- 3C-carborundum: MACE-MPA-0 (machine-learned potential) ΔE relative to R3m -0.94 meV atom⁻¹